Computed values

r²SCAN gives CaIrCu (Imma) a majority-minus-minority spin polarisation of the current of 5 %, a lowest plasma frequency ωp along any direction of 3.03 eV, a maximum directional plasma frequency ωp,max of 5.59 eV, a ρ0λ of 13.9 10⁻¹⁶ Ω m², a resistivity–mean free path product along the most favorable axis of 8.7 10⁻¹⁶ Ω m² and a resistivity times electron mean free path along the axis where the product is largest of 21.9 10⁻¹⁶ Ω m². r²SCAN predicts that Al16Co7Ti6 (Fm-3m) has a majority-minus-minority spin polarisation of the current of -10 %, a lowest plasma frequency ωp along any direction of 1.69 eV, a maximum directional plasma frequency ωp,max of 1.69 eV, a ρ0λ of 30.0 10⁻¹⁶ Ω m², a resistivity–mean free path product along the most favorable axis of 30.0 10⁻¹⁶ Ω m² and a resistivity times electron mean free path along the axis where the product is largest of 30.0 10⁻¹⁶ Ω m². r²SCAN gives Al7Cu5Hf (Imm2) a majority-minus-minority spin polarisation of the current of 0.00 %, a lowest plasma frequency ωp along any direction of 3.42 eV, a maximum directional plasma frequency ωp,max of 5.03 eV, a ρ0λ of 19.3 10⁻¹⁶ Ω m², a resistivity–mean free path product along the most favorable axis of 13.5 10⁻¹⁶ Ω m² and a resistivity times electron mean free path along the axis where the product is largest of 28.4 10⁻¹⁶ Ω m². r²SCAN predicts that Al20V2Er (Fd-3m) has a majority-minus-minority spin polarisation of the current of 0.00 %, a lowest plasma frequency ωp along any direction of 2.70 eV, a maximum directional plasma frequency ωp,max of 2.70 eV, a ρ0λ of 28.4 10⁻¹⁶ Ω m², a resistivity–mean free path product along the most favorable axis of 28.4 10⁻¹⁶ Ω m² and a resistivity times electron mean free path along the axis where the product is largest of 28.4 10⁻¹⁶ Ω m². r²SCAN predicts that Fe2Co2Al7 (C2/m) has a majority-minus-minority spin polarisation of the current of 95 %, a lowest plasma frequency ωp along any direction of 3.25 eV, a maximum directional plasma frequency ωp,max of 3.59 eV, a ρ0λ of 27.9 10⁻¹⁶ Ω m², a resistivity–mean free path product along the most favorable axis of 25.0 10⁻¹⁶ Ω m² and a resistivity times electron mean free path along the axis where the product is largest of 31.4 10⁻¹⁶ Ω m². r²SCAN predicts that YCoAl2 (Cmcm) has a majority-minus-minority spin polarisation of the current of 0.00 %, a lowest plasma frequency ωp along any direction of 2.94 eV, a maximum directional plasma frequency ωp,max of 4.21 eV, a ρ0λ of 13.7 10⁻¹⁶ Ω m², a resistivity–mean free path product along the most favorable axis of 10.6 10⁻¹⁶ Ω m² and a resistivity times electron mean free path along the axis where the product is largest of 19.4 10⁻¹⁶ Ω m². r²SCAN gives IrHo (Pm-3m) a majority-minus-minority spin polarisation of the current of 0.00 %, a lowest plasma frequency ωp along any direction of 3.85 eV, a maximum directional plasma frequency ωp,max of 3.85 eV, a ρ0λ of 25.9 10⁻¹⁶ Ω m², a resistivity–mean free path product along the most favorable axis of 25.9 10⁻¹⁶ Ω m² and a resistivity times electron mean free path along the axis where the product is largest of 25.9 10⁻¹⁶ Ω m². r²SCAN predicts that Ir4Zn3Si (Im-3m) has a majority-minus-minority spin polarisation of the current of 0.00 %, a lowest plasma frequency ωp along any direction of 6.02 eV, a maximum directional plasma frequency ωp,max of 6.02 eV, a ρ0λ of 12.2 10⁻¹⁶ Ω m², a resistivity–mean free path product along the most favorable axis of 12.2 10⁻¹⁶ Ω m² and a resistivity times electron mean free path along the axis where the product is largest of 12.2 10⁻¹⁶ Ω m². r²SCAN gives UAl3 (uranium trialuminide) (Pm-3m) a majority-minus-minority spin polarisation of the current of 0.00 %, a lowest plasma frequency ωp along any direction of 4.83 eV, a maximum directional plasma frequency ωp,max of 4.83 eV, a ρ0λ of 13.7 10⁻¹⁶ Ω m², a resistivity–mean free path product along the most favorable axis of 13.7 10⁻¹⁶ Ω m² and a resistivity times electron mean free path along the axis where the product is largest of 13.7 10⁻¹⁶ Ω m². r²SCAN gives Rh2Ca2Sb (C2/c) a majority-minus-minority spin polarisation of the current of 0.00 %, a lowest plasma frequency ωp along any direction of 1.68 eV, a maximum directional plasma frequency ωp,max of 3.45 eV, a ρ0λ of 39.9 10⁻¹⁶ Ω m², a resistivity–mean free path product along the most favorable axis of 24.1 10⁻¹⁶ Ω m² and a resistivity times electron mean free path along the axis where the product is largest of 67.0 10⁻¹⁶ Ω m². r²SCAN predicts that AlLaLi (Imma) has a majority-minus-minority spin polarisation of the current of 15 %, a lowest plasma frequency ωp along any direction of 2.90 eV, a maximum directional plasma frequency ωp,max of 4.60 eV, a ρ0λ of 17.7 10⁻¹⁶ Ω m², a resistivity–mean free path product along the most favorable axis of 12.9 10⁻¹⁶ Ω m² and a resistivity times electron mean free path along the axis where the product is largest of 24.3 10⁻¹⁶ Ω m². r²SCAN gives FeCo4Al3 (Im-3m) a majority-minus-minority spin polarisation of the current of 100 %, a lowest plasma frequency ωp along any direction of 3.15 eV, a maximum directional plasma frequency ωp,max of 3.15 eV, a ρ0λ of 18.0 10⁻¹⁶ Ω m², a resistivity–mean free path product along the most favorable axis of 18.0 10⁻¹⁶ Ω m² and a resistivity times electron mean free path along the axis where the product is largest of 18.0 10⁻¹⁶ Ω m². r²SCAN gives Ni3Ca (R-3m) a majority-minus-minority spin polarisation of the current of 15 %, a lowest plasma frequency ωp along any direction of 2.69 eV, a maximum directional plasma frequency ωp,max of 3.28 eV, a ρ0λ of 16.0 10⁻¹⁶ Ω m², a resistivity–mean free path product along the most favorable axis of 14.6 10⁻¹⁶ Ω m² and a resistivity times electron mean free path along the axis where the product is largest of 19.7 10⁻¹⁶ Ω m². r²SCAN predicts that LaAl (Cmcm) has a majority-minus-minority spin polarisation of the current of 0.00 %, a lowest plasma frequency ωp along any direction of 1.92 eV, a maximum directional plasma frequency ωp,max of 2.99 eV, a ρ0λ of 35.6 10⁻¹⁶ Ω m², a resistivity–mean free path product along the most favorable axis of 26.0 10⁻¹⁶ Ω m² and a resistivity times electron mean free path along the axis where the product is largest of 55.2 10⁻¹⁶ Ω m². r²SCAN gives Co3CaSi2 (Imma) a majority-minus-minority spin polarisation of the current of 0.00 %, a lowest plasma frequency ωp along any direction of 1.51 eV, a maximum directional plasma frequency ωp,max of 3.34 eV, a ρ0λ of 26.4 10⁻¹⁶ Ω m², a resistivity–mean free path product along the most favorable axis of 13.8 10⁻¹⁶ Ω m² and a resistivity times electron mean free path along the axis where the product is largest of 49.0 10⁻¹⁶ Ω m². r²SCAN predicts that Rh6LaGe3Si (P-6m2) has a majority-minus-minority spin polarisation of the current of 0.00 %, a lowest plasma frequency ωp along any direction of 3.07 eV, a maximum directional plasma frequency ωp,max of 3.46 eV, a ρ0λ of 21.8 10⁻¹⁶ Ω m², a resistivity–mean free path product along the most favorable axis of 19.6 10⁻¹⁶ Ω m² and a resistivity times electron mean free path along the axis where the product is largest of 23.0 10⁻¹⁶ Ω m². r²SCAN predicts that Zn5Rh6Mn (Cmmm) has a majority-minus-minority spin polarisation of the current of 0.00 %, a lowest plasma frequency ωp along any direction of 3.22 eV, a maximum directional plasma frequency ωp,max of 4.14 eV, a ρ0λ of 14.9 10⁻¹⁶ Ω m², a resistivity–mean free path product along the most favorable axis of 11.2 10⁻¹⁶ Ω m² and a resistivity times electron mean free path along the axis where the product is largest of 18.4 10⁻¹⁶ Ω m². r²SCAN predicts that Co6Al19 (C2/m) has a majority-minus-minority spin polarisation of the current of 0.00 %, a lowest plasma frequency ωp along any direction of 1.95 eV, a maximum directional plasma frequency ωp,max of 3.28 eV, a ρ0λ of 29.5 10⁻¹⁶ Ω m², a resistivity–mean free path product along the most favorable axis of 19.1 10⁻¹⁶ Ω m² and a resistivity times electron mean free path along the axis where the product is largest of 45.2 10⁻¹⁶ Ω m². r²SCAN gives Al5Co2 (P6_3/mmc) a majority-minus-minority spin polarisation of the current of 0.00 %, a lowest plasma frequency ωp along any direction of 1.77 eV, a maximum directional plasma frequency ωp,max of 2.47 eV, a ρ0λ of 46.2 10⁻¹⁶ Ω m², a resistivity–mean free path product along the most favorable axis of 39.8 10⁻¹⁶ Ω m² and a resistivity times electron mean free path along the axis where the product is largest of 67.8 10⁻¹⁶ Ω m². r²SCAN predicts that MnFe3Al4 (I4/mmm) has a majority-minus-minority spin polarisation of the current of -27 %, a lowest plasma frequency ωp along any direction of 3.25 eV, a maximum directional plasma frequency ωp,max of 3.38 eV, a ρ0λ of 16.8 10⁻¹⁶ Ω m², a resistivity–mean free path product along the most favorable axis of 16.7 10⁻¹⁶ Ω m² and a resistivity times electron mean free path along the axis where the product is largest of 16.9 10⁻¹⁶ Ω m². r²SCAN gives Co4MnGe6 (I-42m) a majority-minus-minority spin polarisation of the current of 4 %, a lowest plasma frequency ωp along any direction of 2.04 eV, a maximum directional plasma frequency ωp,max of 3.11 eV, a ρ0λ of 26.2 10⁻¹⁶ Ω m², a resistivity–mean free path product along the most favorable axis of 21.8 10⁻¹⁶ Ω m² and a resistivity times electron mean free path along the axis where the product is largest of 43.9 10⁻¹⁶ Ω m². r²SCAN predicts that Ga3Co5 (Cmmm) has a majority-minus-minority spin polarisation of the current of 97 %, a lowest plasma frequency ωp along any direction of 4.44 eV, a maximum directional plasma frequency ωp,max of 5.03 eV, a ρ0λ of 15.4 10⁻¹⁶ Ω m², a resistivity–mean free path product along the most favorable axis of 14.3 10⁻¹⁶ Ω m² and a resistivity times electron mean free path along the axis where the product is largest of 17.2 10⁻¹⁶ Ω m². r²SCAN predicts that Ni8Si (I4/mmm) has a majority-minus-minority spin polarisation of the current of 38 %, a lowest plasma frequency ωp along any direction of 5.35 eV, a maximum directional plasma frequency ωp,max of 5.43 eV, a ρ0λ of 7.5 10⁻¹⁶ Ω m², a resistivity–mean free path product along the most favorable axis of 7.0 10⁻¹⁶ Ω m² and a resistivity times electron mean free path along the axis where the product is largest of 7.9 10⁻¹⁶ Ω m². r²SCAN predicts that Hf2CuAl3 (R-3m) has a majority-minus-minority spin polarisation of the current of -11 %, a lowest plasma frequency ωp along any direction of 3.70 eV, a maximum directional plasma frequency ωp,max of 3.85 eV, a ρ0λ of 14.9 10⁻¹⁶ Ω m², a resistivity–mean free path product along the most favorable axis of 14.1 10⁻¹⁶ Ω m² and a resistivity times electron mean free path along the axis where the product is largest of 15.3 10⁻¹⁶ Ω m². r²SCAN gives WTiSi (Pnma) a majority-minus-minority spin polarisation of the current of 0.00 %, a lowest plasma frequency ωp along any direction of 2.78 eV, a maximum directional plasma frequency ωp,max of 3.66 eV, a ρ0λ of 19.0 10⁻¹⁶ Ω m², a resistivity–mean free path product along the most favorable axis of 15.2 10⁻¹⁶ Ω m² and a resistivity times electron mean free path along the axis where the product is largest of 24.6 10⁻¹⁶ Ω m². r²SCAN gives Cu2Th (P6/mmm) a majority-minus-minority spin polarisation of the current of 0.00 %, a lowest plasma frequency ωp along any direction of 3.95 eV, a maximum directional plasma frequency ωp,max of 5.22 eV, a ρ0λ of 12.5 10⁻¹⁶ Ω m², a resistivity–mean free path product along the most favorable axis of 10.8 10⁻¹⁶ Ω m² and a resistivity times electron mean free path along the axis where the product is largest of 18.2 10⁻¹⁶ Ω m². r²SCAN predicts that TaCoSi (Pnma) has a majority-minus-minority spin polarisation of the current of 0.00 %, a lowest plasma frequency ωp along any direction of 1.18 eV, a maximum directional plasma frequency ωp,max of 1.75 eV, a ρ0λ of 55.0 10⁻¹⁶ Ω m², a resistivity–mean free path product along the most favorable axis of 41.2 10⁻¹⁶ Ω m² and a resistivity times electron mean free path along the axis where the product is largest of 75.6 10⁻¹⁶ Ω m². r²SCAN predicts that CuYSi (P6_3/mmc) has a majority-minus-minority spin polarisation of the current of 0.00 %, a lowest plasma frequency ωp along any direction of 2.12 eV, a maximum directional plasma frequency ωp,max of 3.16 eV, a ρ0λ of 27.1 10⁻¹⁶ Ω m², a resistivity–mean free path product along the most favorable axis of 24.6 10⁻¹⁶ Ω m² and a resistivity times electron mean free path along the axis where the product is largest of 33.8 10⁻¹⁶ Ω m². r²SCAN predicts that CaAl3 (P63/mmc) has a majority-minus-minority spin polarisation of the current of 0.00 %, a lowest plasma frequency ωp along any direction of 5.25 eV, a maximum directional plasma frequency ωp,max of 7.13 eV, a ρ0λ of 11.4 10⁻¹⁶ Ω m², a resistivity–mean free path product along the most favorable axis of 8.7 10⁻¹⁶ Ω m² and a resistivity times electron mean free path along the axis where the product is largest of 13.5 10⁻¹⁶ Ω m². r²SCAN gives L12 Ni3Mn a majority-minus-minority spin polarisation of the current of 56 %, a lowest plasma frequency ωp along any direction of 5.90 eV, a maximum directional plasma frequency ωp,max of 5.90 eV, a ρ0λ of 9.5 10⁻¹⁶ Ω m², a resistivity–mean free path product along the most favorable axis of 9.5 10⁻¹⁶ Ω m² and a resistivity times electron mean free path along the axis where the product is largest of 9.5 10⁻¹⁶ Ω m². r²SCAN predicts that Rh5Ge3 (Pbam) has a majority-minus-minority spin polarisation of the current of 0.00 %, a lowest plasma frequency ωp along any direction of 1.97 eV, a maximum directional plasma frequency ωp,max of 2.82 eV, a ρ0λ of 20.1 10⁻¹⁶ Ω m², a resistivity–mean free path product along the most favorable axis of 16.2 10⁻¹⁶ Ω m² and a resistivity times electron mean free path along the axis where the product is largest of 29.5 10⁻¹⁶ Ω m². r²SCAN gives HfIrZn (Cmcm) a majority-minus-minority spin polarisation of the current of 0.00 %, a lowest plasma frequency ωp along any direction of 3.53 eV, a maximum directional plasma frequency ωp,max of 6.41 eV, a ρ0λ of 14.4 10⁻¹⁶ Ω m², a resistivity–mean free path product along the most favorable axis of 10.2 10⁻¹⁶ Ω m² and a resistivity times electron mean free path along the axis where the product is largest of 26.7 10⁻¹⁶ Ω m².